First-principles data

tetragonal zircon bismuth vanadate, Fe_V by r²SCAN with HSE06 band edges (remark: further charges may be stable) => ZPL position for electron capture by a center of charge +1 2.34 eV, reorganisation energy λ for electron capture by a centre of charge +1 0.81 eV, average phonon energy for electron capture in charge state +1 76 meV, lower-bound Huang-Rhys factor for capture of an electron by the defect with charge +1 10.6, classical electron capture barrier ΔE_b (initial charge +1) 0.73 eV, PL band maximum ħω_max for radiative capture of a CBM electron in charge state +1 1.54 eV
Ba₃SnTeS₄ (space group Cmcm, no. 63), V_S, 8g site at (0.23, 0.23, 0.25), under growth conditions most favorable to the defect by r²SCAN+rVV10 with HSE06 band edges (remark: further charges may be stable) => E_f(q = +2, E_F = E_VBM) -0.90 eV, E_f(q = +1, E_F = E_VBM) 0.19 eV, E_f(q = 0, E_F = E_VBM) 0.52 eV
orthoenstatite-type magnesium metagermanate, V_Mg, 8c site at fractional coordinates (0.16, 0.12, 0.51), growth optimized for forming this defect by r²SCAN with HSE06 band edges (remark: further charges may be stable) => midgap formation energy 3.15 eV
orpiment (arsenic trisulfide), V_As, Wyckoff 4e, fractional coordinates (0.38, 0.18, 0.01), defect formation energy minimized over allowed chemical potentials by r²SCAN+rVV10 with HSE06 band edges => E_f(q = +1, E_F = E_VBM) 0.03 eV, E_f(q = 0, E_F = E_VBM) 1.10 eV, E_f(q = -1, E_F = E_VBM) 2.46 eV, E_f(q = -3, E_F = E_VBM) 6.81 eV
Sr₃Ru₄Ga₄ (space group I4̄3m, no. 217), (110)-oriented surface, outermost layer half a plane of Sr, subsurface Ga by r2SCAN => displacement of surface strontium atoms away from the middle of the slab -0.21 Å
SiN₂ (space group Pa3̄, no. 205), P_N by r²SCAN with HSE06 band edges (remark: further charges may be stable) => double donor level (2+/+) above E_v 0.39 eV, double donor level (2+/+) below E_c 6.34 eV, donor level (+/0) above E_v 0.87 eV, donor level (+/0) below E_c 5.86 eV
MnPtSe₄ (space group C2/m, no. 12) by HSE06 => calculated E_g (monolayer) 0.84 eV
Hf₂N₂S (space group P3̄m1, no. 164), electron self-trapping by r2SCAN (remark: no self-trapped carrier was found) => stabilisation energy of the self-trapped state 0.00 eV
Ag₂BeGeS₄ (space group I4̄, no. 82), V_Ge by r²SCAN with HSE06 band edges (remark: further charges may be stable) => ZPL (h⁺ capture at q = -1) 1.52 eV, Franck–Condon shift for hole capture at charge -1 0.62 eV, emission maximum assuming radiative hole capture by a center of charge -1 0.90 eV, PL FWHM (300 K, hole capture, initial charge -1) 0.42 eV
Cu₂HfSe₃ (space group C2/m, no. 12), Br_Se, Wyckoff position 4i (0.42, 0, 0.65), at the chemical potential limit that most favours the defect by r²SCAN with HSE06 band edges => E_f(q = +1, E_F = E_VBM) 0.18 eV, E_f(q = 0, E_F = E_VBM) 1.39 eV
OsSbSe (space group P2₁/c, no. 14), I_Se by r²SCAN with HSE06 band edges => donor level (+/0) above E_v 1.25 eV, donor level (+/0) below E_c 0.54 eV, acceptor level (0/-) above E_v 1.31 eV, acceptor level (0/-) below E_c 0.48 eV
BiSb3Se6 (space group P21/m), N on Se's site, site 2e at 0.61 0.25 0.44, in the growth that favours it most by r²SCAN+rVV10 with HSE06 band edges => midgap formation energy 2.44 eV
Cd3Se2S (space group Cc) by r²SCAN+rVV10 => average volume per atom 27.2 Å^3/atom
SrRu₀.₂₅Hf₀.₇₅O₃ (space group I4/mcm, no. 140), randomly substituted solid solution by r2SCAN (remark: The cell didn't keep the structure that is given, since the atoms of one kind of site moved 0.27 Å together, so its values are those of a distorted form) => heat of formation -3.25 eV atom⁻¹
PaOSeI (space group R3m, no. 160) by r²SCAN+rVV10 => exfoliation energy 20.0 meV/Å^2, E_exfol/atom 65 meV/atom, electrostatic potential step across the monolayer 0.42 eV
CuAu-I ordered InGaAs2 (space group P-4m2), S on As's site next to Sn on In's site, an ordered alloy by HSE06 (remark: shallow levels aren't counted) => energetically favoured charge state throughout the gap 2 e
CaRh3B2 (space group P6/mmm), (0001) surface, ending in half a plane of Rh over CaB2 by r2SCAN => displacement of surface rhodium atoms away from the middle of the slab -0.23 Å
wolframite indium tantalate (space group P2/c, no. 13), In_Ta, optimal growth conditions for forming the defect by r²SCAN with HSE06 band edges (remark: further charges may be stable) => E_f(q = 0, E_F = E_VBM) 4.11 eV, E_f(q = -1, E_F = E_VBM) 5.03 eV, E_f(q = -2, E_F = E_VBM) 6.82 eV
ZrCuSiAs-type LaMnAsO, (101)-oriented surface, outermost layer La, subsurface MnO by r2SCAN => calculated surface bandgap E_g 1.02 eV
alpha-Bi2O3 (space group P21/c), (11-1) surface, ending in O over Bi, Bi, O and BiO2, from the bulk band edges by HSE06 => EA 2.23 eV
Al5C3N (space group P63mc), (11-20) surface, ending in Al5C3N over Al5C3N by r2SCAN => displacement of surface nitrogen atoms away from the middle of the slab -0.33 Å
chalcopyrite copper aluminum diselenide, Mg_Cu, optimal growth conditions for forming the defect by r²SCAN with HSE06 band edges (remark: further charges may be stable) => E_f(q = +1, E_F = E_VBM) -0.39 eV, E_f(q = 0, E_F = E_VBM) 1.86 eV, E_f(q = -1, E_F = E_VBM) 4.38 eV
TlNdS₂ (space group R3̄m, no. 166), V_Tl by r²SCAN+rVV10 with HSE06 band edges (remark: 4f levels left out) => acceptor level (0/-) above E_v 0.01 eV, acceptor level (0/-) below E_c 2.15 eV
SrMg₂Sb₂ (space group P3̄m1, no. 164), (101̄1)-oriented surface, outermost layer Mg, subsurface Sb, from the bulk band edges by r²SCAN+rVV10 => ionization potential (IP) 3.93 eV